Within RPBE on r2SCAN geometries, zirconium impurity atoms dissolved in IrSi (Pnma) (chemical potentials bounded by the elemental phases or spontaneous vacancy formation, competing compounds not considered) (remark: the same calculation in r2SCAN missed its lab check; may not be converged with the cell's size; this route is in doubt) is found to have an equilibrium activation energy of diffusion by Ir vacancies, from its most stable site (Ir-rich) of 4.56 eV and an equilibrium activation energy of diffusion by Ir vacancies, from its most stable site (Si-rich) of 2.27 eV.